DFT results

the reactant complex of the gas-phase protolysis WHCp2(OH) + H2O → WCp2(OH)2 + H2 (singlet) was studied in ωB97X-D3(BJ), where its internuclear distance R(H–H) of the bond created by the reaction equals 4.01 Å and its H–H Mayer bond order (bond formed in the reaction) equals 0.00. the reactant-complex minimum on the gas-phase potential energy surface for the protolysis AlH(CH₃)₂ + CH₃CH(CH₃)OH → Al(CH₃CH(CH₃)O)(CH₃)₂ + H₂ (singlet) was studied in ωB97X-D3(BJ), where its internuclear distance R(H–H) of the bond created by the reaction equals 2.70 Å and its H–H Mayer bond order (bond formed in the reaction) equals 0.00. Within ωB97X-D3(BJ), the gas-phase protolysis NiH(tmeda)Cl + H2 → NiH2(tmeda) + HCl (tmeda: tetramethylethylenediamine) is found to have a length of the H-H bond of the second reactant that undergoes reaction of 0.76 Å and a H–H Mayer BO (reacting bond of reactant 2) of 1.00.